Computed values

[phonons alone in PBEsol, at 300 K] B2N2ThY [No. 38]: electron λ_mfp(300 K) = 18.9 nm